low-density amorphous InGaZnO4 (4.75 g/cm³), metal with a share of the trapped electrons at an O vacancy holding one H (charge -1; with two electrons trapped on metals) / r2SCAN ΔSCF (remark: not checked against measurements; a learned potential made the glass; without the cell's charged background, about 0.2 eV higher per unit of positive charge; some sites may ionize in a larger cell; some sites aren't minima in HSE06; some sites include a lasting rearrangement of the glass; most sites are probably less stable than at charge +1) / core-level In 3d binding-energy shift (relative to its element's mean in the defect-free film, mean over 26 sites where that is In) -0.59 eV / core-level In 3d binding-energy shift (relative to its element's mean in the defect-free film, lowest of 26 sites where that is In) -1.32 eV / core-level In 3d binding-energy shift (relative to its element's mean in the defect-free film, highest of 26 sites where that is In) 0.12 eV / core-level In 3d binding-energy shift (relative to its element's mean in the defect-free film, mean over the 5 sites where it's bonded to 2 O) -0.27 eV / core-level In 3d binding-energy shift (relative to its element's mean in the defect-free film, mean over the 9 sites where it's bonded to 3 O) -0.65 eV / core-level In 3d binding-energy shift (relative to its element's mean in the defect-free film, mean over the 11 sites where it's bonded to 4 O) -0.72 eV